At the r²SCAN+rVV10 level, orthorhombic LiN₂OYZr (Imm2, #44) shows a formation energy of -2.2 eV/atom.
According to r2SCAN, cubic CuInZr (F4̄3m, #216) has a formation energy of -0.3 eV/atom.
According to r²SCAN+rVV10, monoclinic InNi₂Sb₃ (P2₁/m, #11) has a formation energy of -0.2 eV/atom.
At the r²SCAN+rVV10 level, RuPS (P21/c) (no spin) shows a formation energy of -0.8 eV/atom.
According to r2SCAN, triclinic Ba₃MoS₆ (P1, #1) has a formation energy of -1.7 eV/atom.
At the r2SCAN level, tetragonal Cr₂ScSi₂ (I4/mmm, #139) shows a formation energy of -0.5 eV/atom.
At the r2SCAN level, monoclinic Fe₂Ga₂Mn₆SiTi₆V (C2/m, #12) shows a formation energy of -0.3 eV/atom.
At the r²SCAN+rVV10 level, monoclinic GeMo₂O₇ (P2₁, #4) shows a formation energy of -2.0 eV/atom.
According to r2SCAN, monoclinic FeMn₃ScTi (C2/m, #12) has a formation energy of -0.1 eV/atom.
At the r²SCAN+rVV10 level, CaRhAs (P213) shows a formation energy of -0.9 eV/atom.
According to r²SCAN+U, monoclinic Mg₇O₁₂V₅ (Cm, #8) has a formation energy of -2.7 eV/atom.
At the r²SCAN+rVV10 level, orthorhombic AuLaRhZn (Pmma, #51) shows a formation energy of -0.7 eV/atom.
According to r2SCAN, monoclinic AgCSc (P2₁/m, #11) has a formation energy of -0.4 eV/atom.
According to r2SCAN, tetragonal GaHf₂Sb₃ (P4̄m2, #115) has a formation energy of -0.5 eV/atom.
At the r2SCAN level, orthorhombic NiO₂Rb (Cmce, #64) shows a formation energy of -1.2 eV/atom.
At the r2SCAN level, BaSnN2 (P4/nmm) shows a formation energy of -0.4 eV/atom.
According to r²SCAN+rVV10, orthorhombic As₃MoNi₃ (Pbcm, #57) has a formation energy of -0.1 eV/atom.
According to r²SCAN+U, cubic Mo₂O₇Th₂ (Fd3̄m, #227) has a formation energy of -3.1 eV/atom.
At the r2SCAN level, monoclinic Au₈Pd₃ (C2/m, #12) shows a formation energy of -0.1 eV/atom.
At the r²SCAN+U+rVV10 level, monoclinic O₆Sn₂V (P2₁/c, #14) shows a formation energy of -2.1 eV/atom.
At the r2SCAN level, rhombohedral Co₅U (R3̄m, #166) shows a formation energy of 0.0 eV/atom.
At the r2SCAN level, hexagonal In₃N₅Y₂ (P6₃/mmc, #194) shows a formation energy of -0.7 eV/atom.
According to r²SCAN+rVV10, rhombohedral Bi₂SbTe₅ (R3m, #160) has a formation energy of -0.2 eV/atom.
According to r²SCAN+rVV10, triclinic NiSb₂Te₅ (P1, #1) has a formation energy of -0.1 eV/atom.